formula & symmetry & case & theory & remark & result \\
\hline
rutile SnO2 & P4_2/mnm, #136 & Ga dopant on a Sn site neighboring a N dopant on an O site, charge +4, C1 symmetry, local vibrational mode: the 4th highest of 4 found about its light atoms, in a phonon gap & r²SCAN & its lab check passed, but had no case like this & harmonic wavenumber shift Δν for ¹⁵N-for-¹⁴N substitution at the defect's nitrogen atom -2.9 cm⁻¹; ¹⁶O → ¹⁸O isotope shift of the harmonic frequency for an O atom 1.27 Å from the defect N atom -4.8 cm⁻¹ \\
bare Ga2O3(010) in its β phase & - & ordered monolayer of the carboxylic acid C13H26O2 (R-COOH → RCOO* + H*, R = dodecyl, H* on a surface anion), coverage 2.91 molecules nm⁻², 2 per surface cell & r2SCAN+rVV10 on rev-vdW-DF2 geometries & not checked against measurements; the uncoated surface has a lower, rebuilt form & ΔE_rxn per molecule (vs uncoated surface + gas, negative if favourable) -3.74 eV \\